Calculated properties

diamond cubic Si [Fd-3m], N on Si's site next to Sn on Si's site, net spin 1 μB at charge 0 and 0 μB at charge -1 / DD-r2SCAN (remark: such values missed their lab check) / relaxation energy (charge 0, from the geometry of charge -1): 0.26 eV / Huang Rhys factor (charge 0, from the geometry of charge -1): 14 / effective phonon energy (charge 0, along the 0/-1 configuration coordinate): 18 meV / relaxation energy (charge -1, from the geometry of charge 0): 0.16 eV / Huang Rhys factor (charge -1, from the geometry of charge 0): 9.4 / effective phonon energy (charge -1, along the 0/-1 configuration coordinate): 16 meV
amorphous In-Ga oxide (In:Ga = 1:2), Ga atom (bonded to 4 O; to 5 O without the defect; 2.40 Å from the defect) at an O vacancy (charge +2; the missing O was bonded to 2 In and 2 Ga; nearest metals Ga at 2.3 Å, In at 2.4 Å, Ga at 2.4 Å, In at 2.4 Å and Ga at 3.3 Å) / r²SCAN (remark: not checked against measurements; a learned potential made the glass; without the cell's charged background, about 0.2 eV higher per unit of positive charge; with the core hole its sign may differ) / initial-state Ga 1s binding-energy shift (relative to its element's mean in the defect-free film): -0.17 eV / initial-state Ga 1s binding-energy shift (relative to the same atom without the defect): 0.05 eV
reorganized amorphous Al2O3 surface with OH termination after HF adsorption to a coverage of 3.6 nm⁻², simulation cell with a 1.11 nm² cross-section parallel to the surface / r2SCAN+rVV10 (remark: a rebuilt layer, which a real surface needn't reach; one patch of a glass that a learned potential made) / shift of the vacuum level from the unmodified surface (against the potential deep in the slab): 0.85 eV
NH3 on (010)-oriented ScSi with a mixed Sc/Si terminating layer (crystal axes chosen so that c < a < b) / RPBE//rev-vdW-DF2 (remark: the same calculation in rev-vdW-DF2 missed its lab check on binding energies) / harmonic free energy of adsorption at 10 Pa (200 °C): 0.40 eV / harmonic free energy of adsorption at 10 Pa (300 °C): 0.61 eV / harmonic free energy of adsorption at 10 Pa (400 °C): 0.81 eV
reaction Hf(HN(CH3)2)(N(CH3)2)(NH2)* → Hf(N(CH3)2)(NH2)* + HN(CH3)2* on Hf/N-terminated HfN(100) / RPBE//rev-vdW-DF2 (remark: this method puts whole depositions too far uphill) / reaction energy (each species adsorbed separately): 0.10 eV
HfZrO4 [Pc, monoclinic], La substitutional on Zr next to a vacant O site (La(Zr)–Va(O)), polar orthorhombic phase, Hf and Zr in alternate (001) planes, charge 0, spin 1/2, on the O site with 1 Hf and 2 Zr at a mean 2.11 Å, about C1 symmetry, nucleus: O with 2 Zr at 2.05 to 2.28 Å and 2 Hf at 2.13 to 2.25 Å, 5.48 Å from the atom with the most spin / DD-PBE0 on HSE06 geometries / isotropic ¹⁷O hyperfine coupling a: -9.33 MHz / axial ¹⁷O hyperfine coupling b (A∥ = a + 2b): -1.69 MHz / quadrupole coupling eQVzz/h of ¹⁷O: -1.08 MHz / net spin on the atom (in its Voronoi cell): 0.011 electrons
unsaturated bond on a Ga atom bonded to three N atoms, close to the interface of HfO2 on GaN(0001), 0.7 Å into the GaN from interface 1, the Ga face, (0001), of GaN against HfO2, total charge 0, reaction: Ga• + NH3 → Ga-NH2 + H / HSE06 (remark: one path at one site in one model; the released atom ends up bonded, not free; an end point may not be fully relaxed; may include a change elsewhere in the stack; the products have a lower arrangement; the end differs between HSE06 and r2SCAN; not checked against measurements) / energy of the final state relative to the neutral dangling bond alone and NH3 in the gas: 0.07 eV
Pt2Si [I4/mmm, tetragonal], free-standing 1.83 nm thick (112) film, 9 atomic layers thick, [11-1] transport direction, T = 300 K / r²SCAN (remark: not checked against measurements) / ballistic conductance per width: 12.2 G₀/nm / ballistic conductance per cross-sectional area: 0.514 ×10¹⁵ S/m² / ratio to the bulk's ballistic conductance per area: 0.639 / ratio to the bulk's conductivity (at the same constant relaxation time): 0.433
beta-Ga2O3, Ca substitutional on Ga next to a Si substitutional on Ga (Ca(Ga)–Si(Ga)), charge 0, at a 6-fold site of Ga and a 4-fold site of Ga, C1 symmetry, local vibrational mode: the highest of 4, mainly a stretch of O-Si / RPBE at r2SCAN's lattice (remark: its lab check passed, but had no case like this) / harmonic wavenumber: 967 cm-1
BP (space group F-43m) doped with Ge to 1.3×10²¹ cm⁻³ (3.12% substitution of P), periodic dopants in charge state q = 0, undoped lattice parameters from r2SCAN, w/o SOC / r²SCAN (remark: the same calculation in HSE06 missed its lab check) / calculated change in the band gap (undoped host with as many holes in jellium): 0.020 eV / optical effective mass (undoped host with as many holes in jellium): 0.417 m_e / unscreened plasma energy (undoped host with as many holes in jellium): 2.11 eV
stibnite (Sb2S3), interstitial Ta (Ta(i)) / G0W0@r2SCAN + r2SCAN+rVV10 relaxation energies (remark: a lower state may be missing; spin-orbit coupling matters here, and is left out; less sure for a partly filled d or f shell; an unsure finite-size correction; not converged with the cell's size; not checked against measurements) / transition level above valence band (+5/+3): 1.03 eV
(-111) facet of monoclinic HfO2, bare before replacement of O by 2 F at 3.1 nm⁻², recoil ejection of Hf from the surface, kick along the outward normal to the Hf atom, which has 4 Hf-O and 3 Hf-F bonds to the surface and lies 1.78 Å below the highest atom, 1.31 nm² cell at 0 K, one trajectory after a recoil of 23.71 eV, the departing fragment being the kicked atoms with any ligands that hung on them, less any that have broken away / r2SCAN molecular dynamics / force pulling the departing fragment back (at 10.21 fs): 6.67 eV/Å / force pulling the departing fragment back (at 21.79 fs): 7.54 eV/Å / force pulling the departing fragment back (at 34.71 fs): 7.41 eV/Å / force pulling the departing fragment back (at 46.87 fs): 7.74 eV/Å / force pulling the departing fragment back (at 63.83 fs): 7.14 eV/Å / force pulling the departing fragment back (at 85.08 fs): 6.29 eV/Å
Ge(100)-(2×1):H,OH with one of each on every dimer and all OH along the same edge of the row, N atom (in C6H18N3Ti; bonded to 2 C and Ti; accepting an H bond from O; one of 3 alike) of the adsorbed product of the step O-H* + Ti(NMe2)4 → O-Ti(NMe2)3* + HNMe2, surface coverage 0.78 nm⁻² / HSE06 ΔSCF on r2SCAN+rVV10 geometries (remark: not checked against measurements; the product may have lower forms) / core-level N 1s binding-energy shift (relative to N bonded to 2 C and Ti in gaseous Ti(NMe2)4): -0.38 eV
zinc-blende GaSb [F-43m, cubic], antisite Sb on the Ga sublattice (Sb(Ga)), M_tot = 0 μ_B at q = +2, M_tot = 1 μ_B at q = +1 / HISS (remark: from an extrapolated curve; such barriers missed their lab check, and real ones can be far lower) / classical capture barrier from the configuration-coordinate curves (electron capture at charge +2): 0.71 eV
CoAl [Pm-3m, cubic], compressive loading in the [111] direction, uniaxial stress state / r²SCAN / distance between the Co-Al neighbours that the load stretches most (at 0% compressive strain): 2.442 Å / distance between the Co-Al neighbours that the load stretches most (at 0.8% compressive strain): 2.443 Å / distance between the Co-Al neighbours that the load stretches most (at 2% compressive strain): 2.444 Å / distance between the Co-Al neighbours that the load stretches most (at 4% compressive strain): 2.446 Å / distance between the Co-Al neighbours that the load stretches most (at 6% compressive strain): 2.449 Å / distance between the Co-Al neighbours that the load stretches most (at 8% compressive strain): 2.453 Å
initially bare rutile TiO2(110), after adsorbing 3.5 HBr per nm², 1.15 nm² cell / r2SCAN+rVV10 (remark: a rebuilt layer, which a real surface needn't reach; sensitive to the slab's thickness) / shift of the vacuum level from the unmodified surface (against the potential deep in the slab): 0.53 eV
gaseous Ni(NH3), name: amminenickel / binary-encounter-Bethe (BEB) theory on G0W0 levels//ωB97X-D3(BJ) (remark: not checked against measurements; a ground state's spin is unsure; spin-contaminated) / total electron-impact ionization cross section at 8 eV: 1.09 Å² / total electron-impact ionization cross section at 10 eV: 2.17 Å² / total electron-impact ionization cross section at 12 eV: 3.06 Å² / total electron-impact ionization cross section at 15 eV: 4.17 Å² / total electron-impact ionization cross section at 20 eV: 5.67 Å² / total electron-impact ionization cross section at 30 eV: 7.70 Å²
heavily Mo-doped In2O3 (Ia-3) with 3.12% substitution on the In sublattice (9.5×10²⁰ cm⁻³), ordered array of neutral impurities, 6 nearest-neighbor O, pure host's r2SCAN lattice, local symmetry -3, spin-orbit coupling neglected / LAK on r2SCAN geometries (remark: not checked against measurements; another form is close in energy, and other methods may prefer it; dopant states pin the Fermi level, so the carrier count is an estimate) / band velocity relative to the undoped band's (corrected for the array's band folding, conduction band, at the level that one electron per dopant would reach): 0.98 / spectral weight kept by the unfolded band (conduction band, at the level that one electron per dopant would reach): 96 % / share of the band on Mo (conduction band, at the level that one electron per dopant would reach): 1.6 % / share of the band on the replaced atom before doping (conduction band, at the level that one electron per dopant would reach): 1.8 %
wurtzite AlN, interstitial Fe (Fe(i)), +3 charge state with 1 unpaired e⁻ / HSE06 / distance from Fe to N (the 3 nearest N): 2.00 Å / stretching force constant between Fe and N (the 3 nearest N): 6.6 eV/Å² / distance from Fe to N (the 4th to 6th nearest N): 2.15 Å / stretching force constant between Fe and N (the 4th to 6th nearest N): 1.3 eV/Å² / distance from Fe to Al (the 3 nearest Al): 2.22 Å / stretching force constant between Fe and Al (the 3 nearest Al): 11.7 eV/Å²
Si2N2O [Cmc21], Sb on Si's site, net spin 0 μB at charge +1 and 1 μB at charge 0 / r²SCAN (remark: such values missed their lab check) / relaxation energy (charge +1, from the geometry of charge 0): 1.63 eV / Huang Rhys factor (charge +1, from the geometry of charge 0): 55 / effective phonon energy (charge +1, along the +1/0 configuration coordinate): 26 meV / relaxation energy (charge 0, from the geometry of charge +1): 1.64 eV / Huang Rhys factor (charge 0, from the geometry of charge +1): 47 / effective phonon energy (charge 0, along the +1/0 configuration coordinate): 31 meV
bare Mo(110), surface Mo atom (bonded to 10 Mo, and to W of the adsorbate; level with the adsorbate-free surface's top heavy atom) beside intact adsorbed W(NtBu)2(NMe2)2, coverage 0.65 per nm² / r2SCAN on r2SCAN+rVV10 geometries (remark: partly dissociated, with a bond stretched by over 18%; at best metastable, as a reacted form is lower) / Bader charge of Mo (ground state): 0.01 e / Bader charge of Mo (with the core hole, counting its charge): -0.47 e
Ru(0001), with a quarter layer of O in hcp hollows (2×2), Cl atom (in Cl4W; bonded to W, and to 2 Ru of the surface; Cl-W 2.75 Å, Cl-surface Ru 2.52 Å) of reacted WCl6 (split into Cl4W (on O and Ru) and 2 × Cl (on Ru)), coverage 0.99 per nm² / r2SCAN on r2SCAN+rVV10 geometries (remark: other products may be lower) / Bader charge of Cl (ground state): -0.48 e / Bader charge of Cl (with the core hole, counting its charge): -0.01 e / adsorbate's gain of Bader electrons with the core hole (which overstates the charge transfer): 0.71
the gas-phase protolysis Ga(CH3)3 + HBr → Ga(CH3)2Br + CH4 / ωB97M-V//ωB97X-D3(BJ) / Eckart tunneling factor at the highest transition state (100 °C): 1.4 / Eckart tunneling factor at the highest transition state (200 °C): 1.2 / Eckart tunneling factor at the highest transition state (300 °C): 1.2 / Eckart tunneling factor at the highest transition state (400 °C): 1.1
TiN/Al0.67Sc0.33N/TiN stack in short circuit ((0001)-oriented wurtzite film, Ti-terminated (111) electrodes), 8 cation planes thick, ordered alloy with zigzag chains of the rarer cation, rock-salt TiN strained to fit the film, abrupt single-domain model, with Mo in place of the metal of the electrode's first plane at its top interface / PBEsol with a finer k-mesh on r2SCAN+rVV10 geometries (remark: not checked against measurements; the electrode is strained by up to 5.6%; an electrode reconstructed) / energy difference between the polarities (polarized up minus down): -0.53 J/m²
Te on Cu sites at the Σ9 (221)[1-10] STGB in fcc Cu, areal density of 1 Te per 0.39 nm² of interface, extension normal to the interface at 0 K, in-plane cell vectors frozen, 80-site bicrystal, minimum width 5.1 Å, interfaces 12 Å apart, strain relative to the Te-free bicrystal length, tensile stress positive / PBEsol (remark: not fully relaxed; a rearranged structure's, as it has already given way in part) / normal stress (at 17.25% strain): 7.4 GPa / normal stress (at 18% strain): 6.4 GPa / normal stress (at 21% strain): 7.8 GPa / normal stress (at 24% strain): 7.4 GPa
surface reaction SiH3CH3* → CH3* + SiH3* over Si-terminated C54-phase TiSi2(111) pre-covered by 4.4 adsorbed CH3CH(CH3)O per square nanometre, 1.36 nm² of surface per periodic cell / harmonic transition-state theory on RPBE//rev-vdW-DF2 (remark: the layer has a lower arrangement that the search missed; the surface itself rearranges; counts from the reactant's rearranged layer; the top may be too high, as its layer is in a higher form than the reactant's; the search may have missed a lower arrangement of the layer) / log10 of the reaction probability per collision from the gas (300 °C, if the layer doesn't block it): -28.4
amorphous-phase Y2O3, reaction Y-O + NH3 → Y-NH2 + H-O of one molecule with one Y-O bond, attack on the Y of an YO6 unit at one 2.19 Å bond chosen for a low saddle point, leaving O shared by 3 Y at 113° and 124° to that bond / r2SCAN+rVV10 (remark: a learned potential made the glass; the attacked bond doesn't fully break) / calculated gap of the cell at Γ (at the transition state): 4.08 eV / calculated gap of the cell at Γ (in the product): 4.03 eV
cubic BAs [F-43m], He migration by the interstitial mechanism, path: the lowest for long-range travel, charge 0 / r²SCAN (remark: not checked against measurements) / lowest principal value of the saddle's elastic dipole less the ground state's orientation average (positive if it expands the crystal): -4.7 eV / middle principal value of the saddle's elastic dipole less the ground state's orientation average (positive if it expands the crystal): 5.2 eV / highest principal value of the saddle's elastic dipole less the ground state's orientation average (positive if it expands the crystal): 5.2 eV
fluorine-terminated bixbyite-type In2O3(111) with a F surface density of 3.4 nm⁻², ligand transfer F* + SiBr4 → Br* + SiFBr3, which hands Br to a top In atom (originally bonded to 3 O and 3 F), simulation cell with a 1.78 nm² cross-section parallel to the surface / HSE06-D3(BJ)//r2SCAN+rVV10 (remark: r2SCAN+rVV10 missed its lab check on barriers; a higher saddle may lie on the way; a lower path may exist; the barrier may be largely the molecule's release from another site) / transition-state energy (relative to the separated reactants): -0.04 eV / reverse barrier (from the adsorbed products): 1.88 eV
amorphous In-Ga-Zn oxide (In:Ga:Zn = 3:1:2), O atom (of a hydroxyl; neighbours Ga at 1.86 Å (which has 5 O), In at 2.11 Å (6 O); H at 1.015 Å; 1.01 Å from the defect) at interstitial H (charge +1; as a hydroxyl; nearest metals Ga at 2.3 Å, In at 2.7 Å, In at 2.7 Å, In at 2.9 Å and In at 2.9 Å), 1 eV broadening, energy scale calibrated to ZnO's measured peak / LAK with a full core hole on r2SCAN geometries (remark: not checked against measurements; a learned potential made the glass; includes a lasting rearrangement of the glass) / peak cross-section of the O K-edge absorption (the only peak): 1.20 Mb
gas-phase reaction RhF6 + HCOOH → Rh(HCOO)F5 + HF / ωB97X-D3(BJ) (remark: a species has a lower, rearranged form) / Rh-O distance (new bond in the first product): 2.04 Å / Rh-O Mayer bond order (new bond in the first product): 0.54 / Hirshfeld charge on the Rh in the first product: 0.89 e
ZrO2 in the antipolar Pbca structure, dual-substituted on the cation sublattice with 6.25% Ca and 12.5% Nb, fully relaxed Zr26Nb4Ca2O64 supercell, one special quasi-random structure / PBEsol (remark: not checked against measurements) / shortest edge of the pseudocubic cell: 5.015 Å / middle edge of the pseudocubic cell: 5.074 Å / longest edge of the pseudocubic cell: 5.245 Å